Computed values

Compound  Space group  System  Method  Result
beta-MoB  Cmcm  -  PBEsol  density of states within about 0.2 eV of the Fermi energy 0.445 states/eV per atom; avg. Fermi velocity vF 5.864 10⁵ m/s
WO2Te  P4/mmm  -  r2SCAN  calculated band gap Eg 0.00 eV
cubic Ba2ZrSnO6  No. 225  -  PBEsol  formation energy from the elements -2.81 eV/atom
cubic Na3SbO4  No. 218  (111) in-plane biaxial strain of +2%  HSE06@PBE  calculated smallest direct gap 4.039 eV